HSE06 ΔSCF on r²SCAN+rVV10 geometries predicts that a C atom (in C6H18MoN3; bonded to 3 H and N; one of 6 alike) of reacted Mo(NMe2)4 (split into C6H18MoN3 (on O) and C2H6N (on Si)) on amorphous SiO₂ after drying, with 1.4 free OH/nm² and exposed, strained Si centers (coverage 0.69 per nm²) (remark: its lab check passed, but had no case like this; one small patch, and a learned potential made the glass; the surface is metastable, as it has a lower form; other products may be lower) has a C 1s core ionization energy (relative to the vacuum level of the surface with no adsorbate, calibrated using one experimental peak) of 290.54 eV.